Sc3AlN4 (C2/m, No. 12) ((001) biaxial strain, ε = -0.75%) was studied in PBEsol, where its theoretical bandgap energy equals 0.20 eV.